Si(100)-(2×1), with one H on each dimer atom, reaction Si-H* + Ga(NMe2)3 → Si-Ga(NMe2)2* + HNMe2 (ligand exchange on a hydrogen-ended surface), 1.18 nm² cell
functional: r2SCAN+rVV10
length of the new Ga-Si bond in the product: 2.37 Å